Calculated properties

Li2VTeO6 (Pnn2, #34)
functional: r2SCAN shifted to the HSE06 gap
n_∞: 2.05
clamped-ion dielectric permittivity ε(∞): 4.22
index of refraction at 589 nm: 2.15
birefringence in the long-wavelength limit: 0.151
Δn at 589 nm: 0.170
direct absorption edge (α = 1 μm⁻¹): 2.61 eV

Yb4MgPd (F-43m, #216)
functional: r²SCAN
volume per atom: 28.6 A^3/atom

Ti2NiZn3 (P6/mmm, #191)
functional: r²SCAN
reflectivity (450 nm): 53 %
reflectivity (550 nm): 57 %
reflectivity (633 nm): 59 %
reflectivity (650 nm): 60 %

C2H2KN5O2 (P21/c, #14)
functional: r2SCAN+rVV10
pressure coefficient of the band gap dE_g/dP: -65.2 meV/GPa
theoretical band-gap deformation potential dE_g/d ln V: 1.11 eV
theoretical direct band gap deformation potential ∂E_g,dir/∂ln V: 1.06 eV
bulk modulus (K): 17.1 GPa

Y4MgMn3O12 (P-1, #2)
functional: r2SCAN+U
nearest-neighbour bond length d(Mn–O): 1.90 Å
nearest-neighbour bond length d(Mg–O): 2.03 Å
nearest-neighbour bond length d(Y–O): 2.23 Å

FeNi2Pd5 (Pbam, #55)
functional: r²SCAN
Drude plasma frequency: 4.83 eV
rms Fermi velocity ⟨v_F²⟩^(1/2): 4.49 ×10⁵ m/s
product of electrical resistivity ρ and carrier mean free path λ: 13.0 ×10⁻¹⁶ Ω m²
smallest principal plasma frequency: 4.40 eV
ħω_p (max): 5.37 eV
resistivity scaling figure of merit ρλ for the best axis: 9.55 ×10⁻¹⁶ Ω m²

Pt5TlSi (P4/mmm, #123)
functional: r²SCAN
Drude plasma frequency: 4.60 eV
rms Fermi velocity ⟨v_F²⟩^(1/2): 5.49 ×10⁵ m/s
product of electrical resistivity ρ and carrier mean free path λ: 14.2 ×10⁻¹⁶ Ω m²
smallest principal plasma frequency: 3.97 eV
ħω_p (max): 4.89 eV
resistivity scaling figure of merit ρλ for the best axis: 13.0 ×10⁻¹⁶ Ω m²

Ba2Zr7O16 (R-3, #148)
functional: r²SCAN
electron effective mass in the ab plane: 1.8 mₑ

RbOsTeO6 (P312)
functional: r²SCAN
n(Te 5p) per atom summed over filled states: 1.3
Te 5p-band center vs. VBM (occupied states): -6.48 eV
n(O 2p) per atom summed over filled states: 4.9
O 2p-band center vs. VBM (occupied states): -3.74 eV

KBaUO4 (I4mm, #107)
functional: r2SCAN+U
average net Bader charge per K atom: 0.84 e
average net Bader charge per Ba atom: 1.59 e
average net Bader charge per U atom: 2.76 e
average net Bader charge per O atom: -1.30 e

Pd4Ga3Si (R3)
functional: r²SCAN
remark: metallic, and in good metals electrons carry most of the heat
B/G: 2.39
speed of sound (longitudinal): 4.91 km s⁻¹
transverse sound velocity: 2.55 km s⁻¹
average elastic wave velocity v_m: 2.85 km s⁻¹
Debye characteristic temperature: 348 K
theoretical minimum κ_L: 0.93 W m-1 K-1

Rb3ErY2Se6 (C2/m, #12)
functional: HSE06
remark: 4f levels left out
theoretical VBM–CBM gap: 2.76 eV

BaGaSnH (P3m1, #156)
functional: r²SCAN
bulk elastic modulus: 42 GPa

CsNaPdBi2 (Cmcm, #63)
functional: r2SCAN+rVV10
average Bader volume of Cs: 38.1 Å³
average Bader volume of Na: 11.3 Å³
average Bader volume of Pd: 25.4 Å³
average Bader volume of Bi: 45.1 Å³

BaSbI (Cmcm, #63)
functional: HSE06
theoretical VBM–CBM gap: 0.00 eV

Na2YMoO4(PO4) (Ibca, #73)
functional: r²SCAN
electron effective mass m*: 4.70 mₑ

disodium dimolybdate (Cmce, #64)
functional: r²SCAN
electron effective mass m*: 2.30 mₑ

Ba6Rh2Ag (P-31m, #162)
functional: r²SCAN
density of electronic states at ε_F: 0.64 per eV per atom

YRuCuSi2 (I-4m2)
functional: r²SCAN
interband contribution to ε_2 at 3 eV: 8.7
interband contribution to ε_2 at 5 eV: 7.3

PbMgFe2O6 (R3, #146)
functional: r2SCAN+U
electron effective mass m*: 0.43 mₑ

ZnIn2Ga9 (P4/mmm, #123)
functional: r²SCAN
average net Bader charge per Zn atom: 0.05 e
average net Bader charge per In atom: 0.26 e
average net Bader charge per Ga atom: -0.06 e

La8Sc2In (C2/m, #12)
functional: r²SCAN
nearest-neighbour bond length d(La–Sc): 3.49 Å
distance between nearest lanthanum atoms: 3.52 Å
nearest-neighbour bond length d(La–In): 3.58 Å

PbCrO(BO3) (Pnma)
functional: r2SCAN+U
splitting between the top valence band and the next same-spin band: 0.63 eV

C17H17BrO5 (P21, #4)
functional: r2SCAN+rVV10
hole mass 2° off the c-axis: 25 mₑ
m_h* (∥ b): 30 mₑ